DFT results

* Co-Pt-Ni-Al compound CoPtNi2Al2 (P4mm): GGA-PBEsol density of states within about 0.4 eV of the Fermi level 0.810 states/eV per atom, spin polarisation near the Fermi level -29.85 %, largest spin moment on one atom 1.193 μB
* Pr2NBi (P4/nmm), (100) surface, 4.6 Å film: r²SCAN surface energy 0.6 J/m²
* PtNi3Al4 (I4/mmm), Cd substituting for Al, 1 in 16: GGA-PBEsol substitution energy 1.6 eV
* BaMgSi (barium magnesium silicide) (Pnma), neutral Mg vacancy, 24-atom cell, from the pure elements: HSE (remark: doubtful: it includes the strain energy of another functional's geometry) defect formation energy 2.1 eV
* Zr-Ir-Ni-Al compound ZrIrNiAl (F-43m), Tl replacing Al, 1 in 8: rMS-RPBEl (remark: doubtful: it includes the strain energy of another functional's geometry) substitution energy 2.0 eV
* Zr-Au-Zn compound Zr2AuZn (P4/mmm), (110) slab, 4.4 Å film: HSE density of states within about 0.2 eV of the Fermi level 1.223 states/eV per atom
* Fe-Pt-Ni compound Fe4Pt3Ni (P4/mmm), (110) slab, 9.4 Å film: PET-OMat-S (machine-learned potential) surface energy 2.2 J/m²
* Ta-Ru compound Ta3Ru (Pm-3n), Mn replacing Ru, 1 in 8: r²SCAN density of states within about 0.4 eV of the Fermi level 0.622 states/eV per atom
* LuPo (Fm-3m), (110) surface, 10.9 Å film: r²SCAN work function 3.3 eV
* Pt12Si3Ge (P-42m): GGA-PBEsol density of states within about 0.4 eV of the Fermi level 0.387 states/eV per atom, highest zone-centre vibration of the computed cell 407.7 cm⁻¹
* La-Cu-Ga compound La2Cu3Ga (Fmmm): r²SCAN+D3(BJ)-ATM energy of formation -0.3 eV per atom
* Zr2Sn, (100) film, about 8 Å thick, with Pb for the outermost Sn: DFT-LDA calculated band gap 0.0 eV
* Fe-Co-Ni compound Fe3CoNi (R3m), (11-20) slab, 4.9 Å film: GGA-PBEsol (remark: not the ground state) mean distance to the nearest neighbour 2.359 Å, distance between the film's outermost nuclei 3.821 Å, shortest distance between two atoms 2.316 Å
* Sr-Hf-Ir-Al compound SrHfIr2Al (I-4m2), neutral Ir vacancy, 25-atom cell: GAM density of states within about 0.4 eV of the Fermi level 0.573 states/eV per atom
* dicalcium aluminate (Ima2), Ru replacing Al (4-fold site), 1 in 8: GGA-PBEsol substitution energy 7.8 eV
* Ti3C2N(010) slab (Immm), 4.3 Å film: HSE calculated band gap 0.0 eV